Simulation summary

crystal, functional, remark, thermochemical threshold energy at 0 K [eV]
gas-phase dissociative electron attachment e⁻ + Mg(EtCp)2 → Mg(EtCp)⁻ + EtCp, r²SCAN-D4//ωB97X-D3(BJ), not checked against measurements, 2.37